DFT results

We ran r2SCAN ΔSCF on r2SCAN+rVV10 geometries on a surface Ru atom (bonded to 3 H and 9 Ru, and to P of the adsorbate; 0.4 Å above the adsorbate-free surface's top heavy atom) beside intact adsorbed PCl3 on H/Ru(0001) (1 ML, fcc hollow) (surface coverage 0.99 nm⁻²) (remark: its lab check passed, but had no case like this) and found that its Ru 3d5/2 binding energy (referenced to the Fermi level, calibrated to one measured line) is 280.03 eV, its Ru 3d5/2 CLS relative to the substrate component is 0.03 eV, its initial-state part of BE(Ru 3d5/2) − BE(substrate Ru 3d5/2) is -0.09 eV and its relaxation contribution to the Ru 3d5/2 chemical shift with respect to the substrate peak is 0.12 eV.